First-principles data

## CoNiSi4 (space group R-3m), neutral Si-on-Co antisite, 24-atom cell, from the pure elements
LDA results
formation energy E_f: 3.8 eV

## hexagonal VTaSe4 (space group P-6m2), neutral selenium vacancy (next to 3 V), (0001) biaxial strain ε = -0.8%, 24-atom cell, relative to the pure elements
PBE+D3(BJ) results
formation energy E_f: 2.1 eV

## tetragonal HfZrO4 (space group P-4m2), neutral zirconium vacancy, vs. pure elements, 24 atoms/cell
PBE results
formation energy E_f: 16.0 eV

## rhombohedral GaAlAsSb (space group R3m), neutral gallium on the aluminum site, vs. pure elements, 28 atoms/cell
MACE-MPA-0 (machine-learned potential) results
formation energy E_f: 0.2 eV